rev-vdW-DF2 gives Cu(CF3C(O)CC(CF3)O)(cod) adsorbed on Al/Cu-terminated η2-CuAl(001) (axes b < c < a) (cod: 1,5-cyclooctadiene) (remark: this method missed its lab check; some starts fell apart, so it may be short-lived) a formation energy (against Cu(s), CH4(g), H2O(g), HF(g) and H2(g)) of 15.69 eV. rev-vdW-DF2//r2SCAN+rVV10 gives the reaction H2O(g) → O(surface) + H2(g) on Au(111) slab, initially bare, with O surface coverage of 4.6 atoms per square nanometre (A = 0.87 nm² per surface cell) (remark: r2SCAN+rVV10 missed its lab check; a rebuilt layer, which a real surface needn't reach) a mean reaction energy (from zero up to this coverage) of 2.34 eV. GGA-PBEsol gives the band of the up-and-down vibration of H bonded to three Ru (mixed with the in-plane vibration of H bonded to three Ru; 3 modes per cell) at the reacting site before the step SiH2* → SiH* + H* (earlier: SiH4 dissociates at its bond to H, then the fragment gives H to the face) on bare Ru(0001) (1.0 nm² cell) (remark: such values missed their lab check in r2SCAN+rVV10; one H had left the Si atom beforehand, which the equation doesn't show) a harmonic wavenumber (intensity-weighted mean) of 1287 cm-1. r2SCAN+rVV10//rev-vdW-DF2 gives the reaction Co(iPr-amd)2(g) + 4 SiH2I2(g) → CoSi2(s) + 2 SiI4(g) + 4 CH3CCH(g) + 2 CH3CN(g) + 10 H2(g) + N2(g) (iPr-amd: N,N'-diisopropylacetamidinate) (remark: this method missed its lab check, putting depositions too far uphill) an electronic reaction energy of 12.80 eV, a reaction free energy with each gas at 1 bar (200 °C) of 1.48 eV, a reaction free energy with each gas at 1 bar (300 °C) of -0.45 eV and a reaction free energy with each gas at 1 bar (400 °C) of -2.40 eV. harmonic transition-state theory on RPBE//rev-vdW-DF2 gives the step HCOOH* → HCO* + OH* on the (321) surface of molybdenum precovered with 2.4 (Cp) per nm² (lateral cell area: 1.67 nm²) (remark: the layer has a lower arrangement that the search missed; any barrier to entering the layer is left out) a log10 of the reaction probability per collision from the gas (300 °C, if the layer doesn't block it) of -1.1. HSE06 hybrid DFT predicts that Cl incorporated on the C sublattice neighboring P incorporated on the Si sublattice in 4H-SiC (space group #186) (4H polytype, charge +1, spin 1/2, on the hexagonal site of C and the hexagonal site of Si, about Cs symmetry, nucleus: Si with 4 C at 1.88 to 1.90 Å, 2.65 Å from the atom with the most spin, mean of 2 alike) (remark: the isotropic part lacks core polarization) has a principal ²⁹Si hyperfine value (smallest in size) of -24.1 MHz, a principal ²⁹Si hyperfine value (middle in size) of -24.3 MHz and a principal ²⁹Si hyperfine value (largest in size) of -27.8 MHz. TASK on r2SCAN+rVV10 geometries gives nitrogen-doped 2H-MoS2 (P63/mmc) at a doping level of 7.7×10²⁰ atoms/cm³ (2.08% S-site substitution) (layered bulk, periodic dopants (q = 0), undoped r2SCAN+rVV10 cell, w/o SOC) (remark: not checked against measurements) a Fermi level below the valence band edge of 0.328 eV and a Fermi level below the conduction band edge of 1.432 eV. r2SCAN molecular dynamics predicts that the recoil ejection of HfF from the surface of monoclinic HfO2(-111) after fluorination to a coverage of 18.3 F/nm² (kick 25° from the outward normal at a random open azimuth to the group HfF as a whole, which has 3 Hf-O and 4 Hf-F bonds to the surface and whose Hf lies 1.78 Å below the highest atom, 1.31 nm² cell at 0 K, one trajectory after a recoil of 13.0 eV, the departing fragment being the kicked atoms with any ligands that hung on them, less any that have broken away) (remark: may be off, as the trajectory didn't conserve energy well) has a force pulling the departing fragment back (at 183.6 fs) of 0.61 eV/Å, a force pulling the departing fragment back (at 226.28 fs) of 2.24 eV/Å, a force pulling the departing fragment back (at 308.32 fs) of -0.03 eV/Å and a force pulling the departing fragment back (at 386.67 fs) of 3.74 eV/Å. rev-vdW-DF2 predicts that an ordered monolayer of the thiol C10H5F17S (R-SH → RS* + ½ H2, R = 1H,1H,2H,2H-perfluorodecyl) on pristine Re(0001) (Γ = 3.81 molecules nm⁻², 1/cell) (remark: this kind of calculation missed its lab check; such changes were mostly too negative) has a change in work function on coating of -0.42 eV. r2SCAN meta-GGA gives an O atom (neighbours Ga at 1.84 Å (which has 4 O), Zn at 1.91 Å (4 O), Zn at 1.96 Å (4 O); 3.57 Å from the defect) at an O vacancy holding one H (charge -1; as H on metal; the missing O was bonded to 2 Ga and 1 Zn; nearest metals Ga at 1.7 Å, Zn at 1.9 Å, Ga at 2.5 Å, Zn at 3.2 Å and Ga at 3.3 Å) in amorphous In-Ga-Zn oxide (In:Ga:Zn = 1:3:6) (remark: such values missed their lab check; a learned potential made the glass; it may ionize in a larger cell; metals trap two of the electrons, and in HSE06 such forms are almost never as stable as charge +1) a quadrupole coupling C_Q of ¹⁷O of 3.12 MHz and a field-gradient asymmetry η of 0.21. ωB97M-V/C-PCM//B3LYP-D4 gives the formation of H2SO4 and SiH(OSiH3)3 from S(O)2(OH)(OOH) and SiH(SiH3)(OSiH3)2 in aqueous solution (1 M undissociated species in pure water, implicit solvent only) (remark: checked against only a few measurements) a Gibbs energy of reaction at 25 °C of -575.1 kJ/mol. HSE06 hybrid DFT gives an O vacancy near the interface of monoclinic ZrO2(001) on amorphous SiO2 (1.8 Å into the monoclinic ZrO2 from interface 2, at a site bonded to 3 Zr) (remark: one site in one model; this method missed its lab check) a vertical level above valence band of monoclinic ZrO2 (charge +1 to 0) of 5.14 eV, a relaxation energy after the vertical transition (charge +1 to 0) of 0.96 eV, a vertical level above valence band of monoclinic ZrO2 (charge 0 to +1) of 3.15 eV, a relaxation energy after the vertical transition (charge 0 to +1) of 1.03 eV and a mass-weighted displacement ΔQ between the charge states (+1/0) of 2.8 amu^½ Å. rev-vdW-DF2 predicts that an ordered monolayer of the carboxylic acid C12H24O2 (R-COOH → RCOO* + H*, R = undecyl, H* on a surface anion) on bare rutile SnO2(110) (4.66 molecules per nm², 2 per cell) (remark: this kind of calculation missed its lab check; sensitive to the slab's thickness; such tilts were far too large; not every molecule is bonded to the surface; protons moved, so the layer isn't quite the equation's product) has a mean tilt of the tails from the surface normal of 33.5 degrees. rev-vdW-DF2 predicts that an ordered monolayer of the phosphonic acid C4H11O3P (R-PO(OH)2 → RPO3H* + H*, R = butyl, H* on a surface anion) on clean MgO(100) surface (Γ = 3.79 molecules nm⁻², 1/cell) (remark: this kind of calculation missed its lab check; such tilts were far too large) has a tilt of the tails from the surface normal of 60 degrees. LC-ωPBE-D3(BJ)/SMD//B3LYP-D4 predicts that the aqueous cleavage of the Si-Br bond of Si(SiH3)3-Br (a cluster model of silicon after a halogen's etch) by acid hydrolysis with H3O⁺ (2 further explicit waters, etchant at 1 mol/L, associative path) (remark: this method missed its lab check; rough, as its top isn't a saddle; probably too high, as the hydronium must stay beside the bond) has a Gibbs energy barrier at 25 °C (largest rise from the reactants or any minimum reached first) of 79.2 kJ/mol and a log10 of the Eyring rate per bond in s⁻¹ (25 °C, 1 mol/L of etchant) of -1.1. r2SCAN+rVV10//rev-vdW-DF2 predicts that the reaction MoH2Cp2* + H* → MoH2(Cp)* + CpH* on Si-terminated tetragonal MoSi2(112) precovered with 7.3 H per nm² (lateral cell area: 1.65 nm²) (remark: the same calculation in rev-vdW-DF2 missed its lab check on clean surfaces' barriers; the surface itself rearranges; the path may rise further; only an estimate, as no saddle converged) has an activation barrier from the separately adsorbed reactants of 1.78 eV. PBEsol on rescaled r2SCAN geometries predicts that cleavage on the (211) plane of TiC (space group Fm-3m) (a cut that shares one atomic plane's atoms between the two sides, with C outermost on one side and Ti on the other) (remark: not checked against measurements; this cut was chosen for its relaxed work, and a flat one may break fewer bonds) has a rigid work of separation (both faces together, unrelaxed) of 10.50 J/m² and a peak traction (in rigid separation, estimated at r2SCAN's peak opening) of 64.0 GPa. RPBE//rev-vdW-DF2 gives adsorbed CH3OH on Ir(111) with preadsorbed CO at 3.9 per nm² (lateral cell area: 1.03 nm²) (remark: the same calculation in rev-vdW-DF2 missed its lab check on clean surfaces) an adsorption energy (negative if bound) of 0.24 eV and a change in adsorption energy from the clean surface (positive if weaker) of 0.28 eV. r2SCAN+rVV10 predicts that the band of the C-C stretch of CH bonded to two C and Ru (mixed with the bend of CH bonded to two C and Ru; scissor of CH2 bonded to two C; the higher in wavenumber of 2 such; one mode per cell) at the reacting site after the step Ru(chd)(CO)3 → Ru(chd)(CO)2* + CO (chd = 1,3-cyclohexadiene) on α-cristobalite SiO2(101) slab bearing 4.9 single silanols (≡Si-OH) per square nanometer of surface (A_cell = 1.6 nm²) (remark: the product may have lower forms) has a mean length of the stretching bonds of 1.416 Å, a Cartesian force constant between the bond's two atoms (along the bond) of 30.4 eV/Å² and a share of the named motion in the band of 44 %. rev-vdW-DF2 on r2SCAN+rVV10 geometries predicts that the reaction Si-O + CH3OH → Si-OCH3 + H-O of one molecule with one Si-O bond in non-crystalline Zn2SiO4 (local environment of one typical 1.62 Å bond: 4 O around the attacked Si, 1 Si and 2 Zn around the leaving O, whose remaining bonds make 120° and 141° with that bond) (remark: the same calculation in r2SCAN+rVV10 missed its lab check on reaction energies; a learned potential made the glass; other bonds change too; the search is unsure in glasses with a metal) has a reaction energy (from the free gas and the empty glass, negative if favourable) of 1.98 eV. HSE06 hybrid DFT gives Gd incorporated on the Al sublattice in tetragonal Al2SbAs (space group #115) (ordered structure, atoms exchanged with the bulk elements) (remark: the guest's 4f shell is frozen; not checked against measurements) a formation energy with Fermi level in mid gap of -0.23 eV, a most stable charge with Fermi level in mid gap of 0.00 e and a formation energy with Fermi level at valence band top (charge 0) of -0.23 eV. DD-PBE0 on HSE06 geometries gives Y incorporated on the Al sublattice neighboring a vacant Al site in w-AlN (charge 0, spin 3/2, about Cs symmetry, nucleus: N with 3 Al at 1.87 to 1.90 Å and 1 Y at 2.61 Å, 3.46 Å from the atom with the most spin) an isotropic ¹⁴N hyperfine coupling a of 5.30 MHz, an axial ¹⁴N hyperfine coupling b (A∥ = a + 2b) of 3.14 MHz, a quadrupole coupling eQVzz/h of ¹⁴N of 0.65 MHz and a net spin on the atom (in its Voronoi cell) of 0.192 electrons. ωB97M-V/SMD//B3LYP-D4 predicts that the aqueous cleavage of the Si-O bond of Si(OH)F2-OSiH3 (a cluster model of SiO2) by H3PO4 (2 further explicit waters, etchant at 1 mol/L, associative path) (remark: this method missed its lab check; in ωB97M-V/SMD it lies below a neighboring minimum, so is no barrier from that side) has a Gibbs energy of the second transition state relative to the separated reactants (H transfer, 25 °C) of 45.8 kJ/mol and a Gibbs energy of the third transition state relative to the separated reactants (Si-O breaks, 25 °C) of 45.4 kJ/mol. PBEsol on r2SCAN+rVV10 geometries gives a free-standing (101) slab of nonpolar orthorhombic (Pbcn) Hf0.5Zr0.5O2 with 8 cation layers (indexed with a = 4.9 Å, b = 5.7 Å, c = 5.2 Å, alternating Hf/Zr layers, coverage of 2 H2O per 41 Å² surface cell on each side) (remark: not checked against measurements; it may have no barrier to the lower form; only metastable) an energy relative to the bulk monoclinic (P21/c) phase and free H2O at 0 K of 222.7 meV per cation. LDA on r2SCAN+rVV10 geometries gives a free-standing wurtzite (P6_3mc) ZnO(10-10) slab with 6 cation layers (2×1 cell with bare faces: 1 Be substituted for Zn, 34 Å² cell, dopant layer = outermost cation layer) (remark: the same calculation in r2SCAN+rVV10 missed its lab check) a segregation energy from the film's middle (negative if favorable) of -0.244 eV per Be. rev-vdW-DF2//r2SCAN+rVV10 gives the etch step Cl(g) → Cl (on its neighbour Si), with the surface's Si-Si parted (the first reaction of Cl• near the C-Si back bond of (*Si)2CCl2; once the site has reacted with 1 Cl2; C in place of the reacting Si atom) on Si(100)-(2×1), with one Cl on each dimer atom (1.18 nm² cell) (remark: not checked against measurements; includes the strain of a crowded layer; the path was followed in a higher electronic state; without the halogen atom's spin-orbit coupling) a reaction energy (from the separated reactants to the product) of -1.59 eV. RPBE//rev-vdW-DF2 gives the reaction Al(CH3)2Cl* → Al(CH3)2* + Cl* on Al/Ni-terminated NiAl(110) precovered with 12.8 Al per nm² (0.94 nm² cell) (remark: this method puts whole depositions too far uphill; an adsorbed state may be short-lived; the surface itself rearranges) a reaction energy (each species adsorbed separately) of 0.09 eV. r2SCAN meta-GGA gives a Ga atom (bonded to 5 O; 3.95 Å from the defect) at an O vacancy with one H 2.2 Å away (charge -1; as H on metal; the missing O was bonded to 3 Ga; the metals nearest to the vacant site are Ga at 1.5 Å, Ga at 1.6 Å, Ga at 2.2 Å, In at 3.2 Å and Ga at 3.4 Å) in amorphous indium-gallium oxide (1:5 In:Ga) (remark: such values missed their lab check; a learned potential made the glass; metals trap two of the electrons, and in HSE06 such forms are almost never as stable as charge +1) a quadrupole coupling C_Q of ⁷¹Ga of -20.5 MHz and a field-gradient asymmetry η of 0.35. HSE06 on r2SCAN geometries gives rutile GeO2 (P42/mnm) with a 4.17% Hf fraction on the Ge sublattice (1.5×10²¹ cm⁻³) (neutral dopants arranged periodically, fixed undoped r2SCAN cell, without spin-orbit interaction) (remark: not checked against measurements) a mean energy of the lowest Hf d level in the conduction band (above the valence band edge) of 6.10 eV, a bottom of the lowest Hf d level in the conduction band (above the valence band edge) of 6.10 eV, a top of the lowest Hf d level in the conduction band (above the valence band edge) of 6.10 eV, a filling of the lowest Hf d level in the conduction band of 0.0 % and a share on Hf of the lowest Hf d level in the conduction band of 41 %. HISS gives threefold-coordinated Si (three Si neighbours) with added SH, close to the interface of HfO2 on Si(001) (distance from interface 2 0.7 Å, within Si, underside (001) face adjoining HfO2) (remark: one site in one model; the site was built around H, so may be tight; a lower structure may be missing; the passivant also bonds to other atoms; a nearby site is lower; a lower state of another sort isn't counted; its depth differs with its charge; not checked against measurements) a passivation reaction energy (negative if exothermic) exchanging atoms with orthorhombic S8 and H2 molecules (Fermi level at mid-gap of Si) of -2.07 eV and a passivation reaction energy (negative if exothermic) from H2S, releasing 1/2 H2 (Fermi level at mid-gap of Si) of -1.57 eV. r2SCAN+rVV10 predicts that the reaction Ge-Se + H2S → Ge-SH + H-Se of one molecule with one Ge-Se bond in non-crystalline GeSe2 (lowest of all such bonds tested) (remark: barely checked against measurements; a learned potential made the glass; probably about 0.2 eV too low, to judge by coupled cluster on molecules; the attacked bond doesn't fully break) has a transition-state energy (relative to the free gas and the empty glass) of 0.40 eV. RPBE//r2SCAN+rVV10 predicts that the reaction N-H* + Al(NMe2)3 → N-Al(NMe2)2* + HNMe2 (first ligand exchange) on (0001) face of β-Si3N4 bearing 6.0 NH2 and 6.0 NH per 100 Å² (lateral cell size 1.50 nm²) (remark: r2SCAN+rVV10 missed its lab check on barriers; the path ends above the lowest product, and the step's own rise may be far lower) has an overall barrier (largest rise from any state to a later one, desorption included) of 0.86 eV.